Calculated properties

When tetragonal Fe₂Co₃Ni₃ [P4̄m2] is calculated with PBE, the calculated density is 8.674 g/cm^3, the average nearest-neighbor distance ⟨d_NN⟩ is 2.490 Å, the lattice constant a is 3.565 Å, the lattice constant c is 6.997 Å and the ⟨d⟩ from the Co site to its 12 NNs is 2.505 Å. When ZrMo2TiSi4 [Pmm2] is calculated with LDA, the calculated density is 6.072 g/cm^3, the average nearest-neighbor distance ⟨d_NN⟩ is 2.561 Å, the lattice constant a is 2.974 Å, the unit-cell edge length b is 7.926 Å, the lattice constant c is 5.143 Å and the ⟨d⟩ from the Mo site to its 6 NNs is 2.538 Å. When trigonal Au₄Cu₂Pd₃In₃ [P3m1] is calculated with PBE, the calculated density is 10.93 g/cm^3, the average nearest-neighbor distance ⟨d_NN⟩ is 2.607 Å, the lattice constant a is 4.164 Å, the lattice constant c is 15.96 Å and the mean distance between the In site and its first-shell neighbors is 2.769 Å. We ran PBEsol on orthorhombic InGa₂Sb₃ [C222₁] (remark: doubtful) and found that its calculated density is 5.618 g/cm^3. When WNiSi2 [P4/mmm] is calculated with PBEsol, the calculated density is 9.855 g/cm^3, the average nearest-neighbor distance ⟨d_NN⟩ is 2.543 Å, the lattice constant a is 4.013 Å, the lattice constant c is 3.125 Å and the ⟨d⟩ from the W site to its 12 NNs is 2.641 Å. We ran PBE on LaAlLu2O6 [Amm2] and found that its calculated density is 7.752 g/cm^3, its average nearest-neighbor distance ⟨d_NN⟩ is 2.105 Å, its lattice constant a is 3.556 Å, its unit-cell edge length b is 8.910 Å, its lattice constant c is 8.273 Å and its ⟨d⟩ from the Al site to its 7 NNs is 2.387 Å. When monoclinic SnPtS₄ [C2/m] is calculated with r²SCAN+rVV10, the calculated density is 5.749 g/cm^3, the average nearest-neighbor distance ⟨d_NN⟩ is 2.424 Å, the lattice constant a is 12.92 Å, the unit-cell edge length b is 3.600 Å, the lattice constant c is 6.230 Å and the interaxial angle β in the conventional cell is 118.2 °. When Pb2SSe [P3m1] is calculated with PBEsol, the calculated density is 6.559 g/cm^3, the average nearest-neighbor distance ⟨d_NN⟩ is 2.909 Å, the lattice constant a is 5.037 Å, the lattice constant c is 6.053 Å and the ⟨d⟩ from the Pb site to its 4 NNs is 2.921 Å.